DFT results

amorphous InGaZnO4 generated with a cooling rate of 270 K/ps, O atom (bonded to 1 In, 2 Ga and 1 Zn; 3.88 Å from the defect) at an O vacancy (charge 0; the missing O was bonded to 2 In and 1 Ga; nearest metals In at 1.7 Å, In at 1.8 Å, Ga at 2.4 Å, Ga at 3.5 Å and In at 3.7 Å) by r²SCAN (remark: such values missed their lab check; a learned potential made the glass; includes a lasting rearrangement of the glass) -> oxygen-17 quadrupolar coupling C_Q -2.85 MHz, quadrupole asymmetry parameter η 0.19